Simulation summary

Q: What does PBEsol ΔSCF on r²SCAN+rVV10 geometries give for a C atom (in a molecule with no bond to the surface; bonded to 3 H and N; one of 4 alike) of intact adsorbed Zr(NEtMe)4 on non-crystalline SiO2 carrying 4.1 OH per nm² of surface (coverage 0.69 per nm²) (remark: not checked against measurements; one small patch, and a learned potential made the glass; the surface is metastable, as it has a lower form; at best metastable, as a reacted form is lower)?
A: The C 1s BE shift relative to the average over 4 C atoms with 3 H and one N neighbor in free Zr(NEtMe)4 molecules is 0.22 eV.

Q: What does r²SCAN ΔSCF on r²SCAN+rVV10 geometries give for a C atom (bonded to 2 H and 2 C) of intact adsorbed CpH on clean Mo(110) (coverage 0.89 per nm²) (remark: not checked against measurements)?
A: The core-level C 1s binding-energy shift (relative to C bonded to 2 H and 2 C in gaseous CpH, after adding the adsorbate-free surface's work function) is -1.41 eV, the initial-state part of the C 1s shift (relative to C bonded to 2 H and 2 C in gaseous CpH, after adding the adsorbate-free surface's work function) is 1.50 eV and the final-state (screening) part of the C 1s shift (relative to C bonded to 2 H and 2 C in gaseous CpH, after adding the adsorbate-free surface's work function) is -2.91 eV.

Q: What does PBEsol ΔSCF on r²SCAN+rVV10 geometries give for a C atom (bonded to 2 C and N) of intact adsorbed aniline on surface-hydroxylated m-HfO2(001) (7.6 OH_br/nm²) (coverage 0.95 per nm²) (remark: not checked against measurements)?
A: The ΔE_B(C 1s) relative to C bound to N and 2 C in aniline(g) is -0.29 eV.

Q: What does PBEsol ΔSCF on r²SCAN+rVV10 geometries give for a C atom (in C5HF6O2, which has no bond to the surface; bonded to 3 F and C; one of 2 alike) of reacted hexafluoroacetylacetone (enol) (split into C5HF6O2 (with no bond to the surface) and H (on O)) on hydroxylated alpha-phase Al2O3 (0001) with 15.3 × 10¹⁴ bridging OH groups per cm² (coverage 0.73 per nm²) (remark: not checked against measurements; other products may be lower)?
A: The C 1s core-level shift relative to C bonded to 3 F and C in gas-phase Hhfac, averaged over 2 such atoms is -2.42 eV.

Task: estimate the HSE06 ΔSCF on r²SCAN+rVV10 geometries result for a C atom (in C6H16N, which has no bond to the surface; bonded to 3 H and C; one of 3 alike) of reacted NEt3 (turned into C6H16N (with H from the slab, with no bond to the surface)) on hydroxylated anatase TiO2(001), with 4.7 terminal OH per nm² (coverage 0.78 per nm²) (remark: not checked against measurements; the real surface's full reconstruction is left out; other products may be lower).
Answer: core-level C 1s binding-energy shift (relative to C bonded to 3 H and C in gaseous NEt3) 0.92 eV

Q: What does HSE06 ΔSCF on r²SCAN+rVV10 geometries give for a C atom (bonded to 3 H and N; C-N 1.45 Å; one of 9 alike) of intact adsorbed Ta(NMe2)5 on surface-hydroxylated m-ZrO2(-111) (4.5 OH_br/nm²) (coverage 0.75 per nm²) (remark: not checked against measurements; at best metastable, as a reacted form is lower; a bond of the surface opens)?
A: The ΔE_B(C 1s) relative to C bonded to 3 H and N in the free Ta(NMe2)5 molecule is -1.12 eV.

Task: estimate the PBEsol ΔSCF on HSE06 geometries result for a C atom (bonded to 3 Si at 1.77 to 1.78 Å; 2.1 Å from the defect's centre; 5.5 Å into the 4H-SiC from the interface) at a Si vacancy (charge -3; spin moment 1 μB; 3.8 Å into the 4H-SiC from the interface) in a stack of SiO2 on (11-20) 4H-SiC (remark: atoms' shifts narrowly missed their lab check; one small model of the interface; the mean of any spin-split line).
Answer: C 1s binding energy shift with respect to the same atom without the defect -2.85 eV

Q: What does HSE06 ΔSCF on r²SCAN+rVV10 geometries give for a C atom (bonded to 2 H, C and S) of intact adsorbed EtSH on clean Si0.5Ge0.5(100)-p(2×2) with buckled dimers (coverage 0.82 per nm²) (remark: not checked against measurements; one random arrangement of the alloy; less sure, as electrons probably drifted into a level that the hole pulls down)?
A: The C 1s XPS binding-energy shift relative to C bonded to 2 H, C and S in gas-phase C2H5SH is -0.83 eV.